[GGA-PBEsol] isolated Zn(ads) at step B (triangular microfacet) of Ti(0001) (remark: the same calculation in r2SCAN+rVV10 missed its lab check on metal adatoms): ΔE_ads at the bottom of the step, from the free atom (negative for exothermic adsorption) = -2.191 eV